crystal  symmetry  system  theory  result  observed
tetragonal LaSi2TaO8  I-4m2  neutral vacant O site (site 1 of 2), pure-element reservoirs, 36-atom supercell  PBEsol  E_f 5.51 eV  -
trigonal In3PAs2 (11-20) surface  P3m1  8.5 Å thick film  PBE  ionization energy 4.95 eV  -
orthorhombic IrCo3  Pmm2  -  PBE  average volume per atom 11.9 Å^3/atom  -
Heusler SnFeRu2 (110) surface  -  4.3 Å thick film  PBE  magnetic moment per atom 0.75 μ_B/atom  -
rhombohedral Cs2O (11-20) surface  R-3m  8.5 Å thick film  PBE  electron affinity 1.43 eV  Cs2O (R-3m): electron affinity 0.6 eV (approximate)
rhombohedral Sb2SeTe2  R-3m  two-dimensional (2D) nanosheet, 2-layer slab  LDA  ionization energy 5.40 eV  -
cubic SnTiBa2O6  Fm-3m  -  PBEsol  calculated largest gap near EF 3.023 eV; calculated HOMO-LUMO gap 3.023 eV  -
rhombohedral CrTiC2 (11-20) surface  R-3m  5.9 Å thick film  r2SCAN+rVV10  work function 4.03 eV  -